Simulation summary

compound & symmetry & system & method & remark & result \\
\hline
SrNiAuGa & R3m & - & AM05 & - & mean density of states in a window of roughly ±0.2 eV centred on E$_{F}$ 0.517 states/eV per atom; mean carrier speed at the Fermi energy 6.095 10⁵ m/s \\
Zr-Nb-W-Pd compound ZrNbWPd & Immm, orthorhombic & -1% uniaxial strain along [010] & OFR2 & - & mean density of states in a window of roughly ±0.2 eV centred on E$_{F}$ 0.771 states/eV per atom \\
Y-Zn-Ga compound YZnGa$_{3}$ & I4mm, tetragonal & - & rVV10 & - & mean density of states in a window of roughly ±0.2 eV centred on E$_{F}$ 0.248 states/eV per atom \\
Ir$_{3}$Si$_{2}$ (iridium silicide) & P$\bar{3}$m1, trigonal & - & LDA & - & mean density of states in a window of roughly ±0.2 eV centred on E$_{F}$ 0.204 states/eV per atom \\
ordered C$_{2}$Ge$_{1.5}$Si$_{1.5}$ & Imm2, orthorhombic & - & HISS & - & mean density of states in a window of roughly ±0.2 eV centred on E$_{F}$ 0.080 states/eV per atom \\
ScRh2Ni & P4/mmm & - & HSE06 & - & mean density of states in a window of roughly ±0.2 eV centred on E$_{F}$ 0.685 states/eV per atom; mean carrier speed at the Fermi energy 4.757 10⁵ m/s; VRH shear modulus G 86.74 GPa; Hill Young's modulus E$_{H}$ 225.7 GPa; C$_{11}$ 273.1 GPa; C$_{12}$ 136.7 GPa \\
V-Pd compound V$_{8}$Pd & I4/mmm, tetragonal & - & PBEsol & - & mean density of states in a window of roughly ±0.2 eV centred on E$_{F}$ 1.014 states/eV per atom; VRH shear modulus G 66.88 GPa; Hill Young's modulus E$_{H}$ 180.9 GPa; C$_{11}$ 319.9 GPa; C$_{12}$ 148.9 GPa; C$_{13}$ 152.3 GPa \\
Sn3Si5 & R3m & at 2 GPa & rev-vdW-DF2 & - & mean density of states in a window of roughly ±0.2 eV centred on E$_{F}$ 0.027 states/eV per atom \\
Ba-In compound BaIn$_{2}$ & Imma, orthorhombic & - & mBEEF & - & mean density of states in a window of roughly ±0.2 eV centred on E$_{F}$ 0.204 states/eV per atom \\
Nb2Cu3 & Immm & - & r²SCAN+SOC & - & mean density of states in a window of roughly ±0.2 eV centred on E$_{F}$ 0.695 states/eV per atom \\
Ta2WTi & Fm-3m & - & LDA & - & mean density of states in a window of roughly ±0.2 eV centred on E$_{F}$ 1.371 states/eV per atom \\
NbVCo$_{2}$Sb$_{2}$ (niobium vanadium cobalt antimonide) & P$\bar{4}$m2, tetragonal & - & TM & - & mean density of states in a window of roughly ±0.2 eV centred on E$_{F}$ 0.738 states/eV per atom; spin polarization near the Fermi level 87.92 %; maximum spin magnetic moment on a single atom 1.670 μ_B \\
Hf-Zn-Ga compound Hf$_{3}$Zn$_{2}$Ga & P$\bar{3}$m1, trigonal & - & r²SCAN & - & mean density of states in a window of roughly ±0.2 eV centred on E$_{F}$ 0.588 states/eV per atom; unscreened plasma energy averaged over polarisation directions 3.795 eV; intraband plasma frequency ω$_{p}$ (E ∥ ab) 3.763 eV; ω$_{p}$ ∥ c 3.858 eV; direction-averaged ρλ 15.45 10⁻¹⁶ Ω m²; (ρλ)_ab 15.62 10⁻¹⁶ Ω m² \\
Ti6MoSn & Pm-3 & - & optB88-vdW & - & mean density of states in a window of roughly ±0.2 eV centred on E$_{F}$ 1.889 states/eV per atom \\
ScZrP (scandium zirconium phosphide) & P4/nmm, tetragonal & - & HSEsol+SOC & - & mean density of states in a window of roughly ±0.2 eV centred on E$_{F}$ 0.694 states/eV per atom \\
Y2Ir2Cu & Immm & - & r²SCAN+SOC & - & mean density of states in a window of roughly ±0.2 eV centred on E$_{F}$ 0.601 states/eV per atom \\
MnNiPdSe$_{6}$ (manganese nickel palladium selenide) & P312, trigonal & - & MGGAC & not the ground state & mean density of states in a window of roughly ±0.2 eV centred on E$_{F}$ 0.264 states/eV per atom; spin polarization near the Fermi level 52.13 %; maximum spin magnetic moment on a single atom 3.396 μ_B \\
WRu2Zn & Fm-3m & at 2.5 GPa & HSE06 & - & mean density of states in a window of roughly ±0.2 eV centred on E$_{F}$ 0.066 states/eV per atom \\
YCu$_{2}$Si$_{2}$ (yttrium copper silicide) & I4/mmm, tetragonal & - & HSE06 & - & mean density of states in a window of roughly ±0.2 eV centred on E$_{F}$ 0.180 states/eV per atom \\
Y-Ru-Al compound YRuAl$_{2}$ & Cmcm, orthorhombic & on the lattice of YCoAl2 & HSE06 & - & mean density of states in a window of roughly ±0.2 eV centred on E$_{F}$ 0.530 states/eV per atom \\
L10 PtZn & - & - & r²SCAN & - & mean density of states in a window of roughly ±0.2 eV centred on E$_{F}$ 0.210 states/eV per atom; mean carrier speed at the Fermi energy 11.33 10⁵ m/s \\
Pd-Cu-Sn compound Pd$_{2}$CuSn$_{4}$ & R$\bar{3}$m, rhombohedral & at 3 GPa & PBEsol & - & mean density of states in a window of roughly ±0.2 eV centred on E$_{F}$ 0.352 states/eV per atom \\
CuPSe & Pmn2$_{1}$, orthorhombic & - & LDA & - & mean density of states in a window of roughly ±0.2 eV centred on E$_{F}$ 0.451 states/eV per atom \\
ordered PdGe$_{0.5}$Si$_{0.5}$ & P4mm, tetragonal & - & mBEEF & - & mean density of states in a window of roughly ±0.2 eV centred on E$_{F}$ 0.236 states/eV per atom \\